{"formula": "PtAgCuAl", "sg": "#47", "xc": "EAM (force field)", "remark": "doubtful: it relaxed to a cell whose proportions differ from the given one's by over 8%", "shear modulus (Hill average) [GPa]": 52.49, "Young's modulus (Hill average) [GPa]": 140.2, "Poisson's ratio (Hill average)": 0.336, "longitudinal speed of sound in a polycrystal [km/s]": 4.357, "transverse speed of sound in a polycrystal [km/s]": 2.167, "elastic Debye temperature [K]": 296.1}
{"formula": "C4H12Br4FeAs", "sg": "F-43m", "case": "at 2 GPa", "xc": "mBEEF", "hole mass (harmonic mean over directions) [m_e]": 0.999, "largest spin moment on one atom [μB]": 3.844}
{"formula": "Mn2Fe3Ni5", "sg": "#123", "xc": "MACE-MPA-0 (machine-learned potential)", "elastic constant C44 [GPa]": 119.2, "Poisson's ratio (Hill average)": 0.260, "longitudinal speed of sound in a polycrystal [km/s]": 5.402, "transverse speed of sound in a polycrystal [km/s]": 3.076, "elastic Debye temperature [K]": 450.4}
{"formula": "MnTiSb2", "sg": "#164", "xc": "PET-OMat-S (machine-learned potential)", "lowest optical phonon at the zone centre (negative if imaginary) [cm⁻¹]": 130.4}
{"formula": "Ti4ZnRh", "sg": "P4/nmm", "case": "+0.75% uniaxial strain along [110]", "xc": "DFT (r2SCAN)", "theoretical band gap [eV]": 0.00}
{"formula": "Ni4In3Sn3", "sg": "P2/c", "xc": "DFT-LDA", "density of states within about 0.4 eV of the Fermi level [states/eV per atom]": 0.422}
{"formula": "W2VSe4Te2", "sg": "P3m1", "case": "-3% biaxial strain in the (0001) plane", "xc": "r²SCAN+D3(BJ)", "density of states within about 0.2 eV of the Fermi level [states/eV per atom]": 0.181, "spin polarisation near the Fermi level [%]": -90.91, "largest spin moment on one atom [μB]": 1.003}
{"formula": "Cu3Ag6In2", "sg": "#12", "case": "on the lattice of Au3Ag6In2", "xc": "hybrid DFT (HSE06)", "density of states within about 0.4 eV of the Fermi level [states/eV per atom]": 0.248}
{"formula": "PbSbSe2I", "sg": "#12", "xc": "SevenNet-0 (machine-learned potential)", "energy of formation [eV per atom]": -0.46}
{"formula": "ZrNb2Ti3Ge2Si", "sg": "#38", "case": "-2.4% biaxial strain in the (010) plane", "xc": "DFT (r2SCAN)", "longest distance from Ge to its first shell of neighbours [Å]": 2.809, "strain normal to the (010) plane [%]": 1.717}
{"formula": "Ir2CuAl4", "sg": "#166", "case": "+1.5% biaxial strain in the (0001) plane", "xc": "DFT (r2SCAN)", "theoretical band gap [eV]": 0.00}
{"formula": "K2NiF4-type Ca2GeO4", "sg": "I4/mmm", "case": "-0.75% biaxial strain in the (001) plane", "xc": "HSE06+BSE", "refractive index at 589 nm with excitons": 2.018}